With r2SCAN, we obtain for ZnCuAgF6 in P-31c, no. 163 a vibrational free energy (50 K) of 45 meV/atom, a vibrational free energy (100 K) of 42 meV/atom, a vibrational free energy (200 K) of 28 meV/atom, a vibrational free energy (298 K) of 4 meV/atom, a vibrational free energy (600 K) of -108 meV/atom and a vibrational free energy (1000 K) of -316 meV/atom.